First-principles data

Task: estimate the DFT-PBE result for cubic strontium titanium trioxide (Pm-3m, #221) (under biaxial strain of -1.2% in the (110) plane).
Answer: calculated density 5.061 g/cc, mean nearest-neighbor separation 2.116 angstrom, smallest first-neighbour distance of strontium 2.753 angstrom, maximum first-shell Sr–neighbour separation r_max 2.808 angstrom and relative change in the (110) interplanar spacing 0.751 %
When unstrained SrTiO3 (Pm-3m) is measured, the density is 5.13 g/cm³ (synthetic).

Task: estimate the DFT-PBE result for PbSi4C4Sn (P3m1).
Answer: calculated density 5.342 g/cc, mean nearest-neighbor separation 2.014 angstrom, lattice constant a 3.211 angstrom, c 16.93 angstrom and average Pb-site bond length (4 nearest neighbors) 3.113 angstrom